Computed values

In3Al2P3Sb2 (R3m, No. 160), applied [11-20]–[0001] shear of +1.5%
functional: HSE06
calculated band gap: 0.23 eV

WSTe (C2/m, No. 12)
functional: HSE06
calculated band gap: 0.00 eV

TiSnPtSe6 (P312, No. 149)
functional: r²SCAN+rVV10
calculated band gap: 0.38 eV

Al4NAs2Bi (I-4, No. 82)
functional: r²SCAN+SOC
calculated band gap: 0.00 eV

HfSnO4 (Cmmm, No. 65), -1.5% isotropic strain within the (100) plane
functional: HSE06
calculated band gap: 4.28 eV

Mg3CdS3Se (Cm, No. 8)
functional: HSE06
calculated band gap: 3.40 eV

InNbO4 (Cmmm, No. 65)
functional: QSGW
calculated band gap: 4.64 eV

TiCuSiP (P4/nmm, No. 129)
functional: r²SCAN+rVV10
calculated band gap: 0.00 eV

TaGe2 (P6222, No. 180), at 10 GPa
functional: HSE12s
calculated band gap: 0.00 eV
experimental value: TaGe2 (C40, P6222) at ambient pressure: band gap 0 eV (a metal, no gap)

Ge2BiSbTe5 (Cm, No. 8)
functional: HSE06
calculated band gap: 0.15 eV

Ba2Zn2SiGe (P-6m2, No. 187), in the Ba2Zn2SiSn lattice
functional: HSE06
calculated band gap: 0.00 eV

chalcopyrite ZnSiAs2 (I-42d, No. 122)
functional: B1WC
calculated band gap: 1.85 eV
experimental value: band gap 1.7 eV (chalcopyrite, 298 K)